DFT results

We ran PBEsol+D3 on monoclinic CdCuInMgSe₄ (space group Cm, monoclinic) (remark: doubtful: it includes the strain energy of another functional's geometry) and found that its enthalpy of formation is -0.61 eV/atom.